hybrid DFT (HSE06) predicts that Mg2PtAg3O6 (C2/m, No. 12) has a calculated band gap of 0.00 eV.
hybrid DFT (HSE06) gives MgRh4Zn3 (R-3m, No. 166) a calculated band gap of 0.00 eV.
DFT (PBEsol) predicts that Fe2Pt2PdMn2Ni (C2/m, No. 12) has a calculated band gap of 0.00 eV.
hybrid DFT (HSE06) predicts that the zinc(II) selenide (11-20) surface (R3m, No. 160) (film thickness 8.0 Å) has a calculated band gap of 3.02 eV. In experiments on bulk ZnSe (F-43m), the band gap is 2.58 eV (298 K).
hybrid DFT (HSE06) predicts that PdNiAgIn2 (P3m1) has a calculated band gap of 0.00 eV.
GW (G₀W₀@r2SCAN) gives the (010) surface of Ba2GeNAs (P21/m) (6.3 Å film) a calculated band gap of 1.41 eV.
hybrid DFT (HSE06) predicts that the (111) surface of Tl2PtCl6 (Fm-3m) (5.6 Å film) has a calculated band gap of 3.22 eV.
hybrid DFT (HSE06) predicts that the CdHg3Te4 (11-20) surface (R3m, No. 160) (film thickness 6.9 Å) has a calculated band gap of 1.55 eV.
hybrid DFT (HSE06) predicts that the YFeB (101) surface (P4/nmm, No. 129) (film thickness 12.7 Å) has a calculated band gap of 0.00 eV.
DFT (PBEsol) predicts that the Sr4Ag (010) surface (Fdd2, No. 43) (film thickness 7.5 Å) has a calculated band gap of 0.00 eV.
hybrid DFT (HSE06) gives the WSi2C3 (100) surface (I-4m2, No. 119) (film thickness 9.3 Å) a calculated band gap of 0.00 eV.
rev-vdW-DF2 predicts that the Pt3Cu2 (110) surface (P4/m, No. 83) (film thickness 8.6 Å) has a calculated band gap of 0.00 eV.